DFT results

Crystal & Space group & Method & min. optical phonon freq. at Γ (imag. as negative) [cm⁻¹] \\
\hline
WCo$_{7}$ & Fm$\bar{3}$m & EAM (force field) & 43.32 \\